[LDA] ordered Zr0.75Ti0.25O2 in #121: ZrO2–TiO2 mixing energy (P42/nmc endmembers as reference) = -19.22 meV per atom
[PET-MAD-S 1.6 (machine-learned potential)] ordered Zr0.5Ti0.5O2 in #88 (remark: doubtful: the cell and its end members may not have kept one structure): ZrO2–TiO2 mixing energy (P42/nmc endmembers as reference) = -62.42 meV per atom
[PBEsol] ordered Zr0.25Ti0.75O2 in #121 (remark: doubtful: the cell and its end members may not have kept one structure): ZrO2–TiO2 mixing energy (P42/nmc endmembers as reference) = -5.056 meV per atom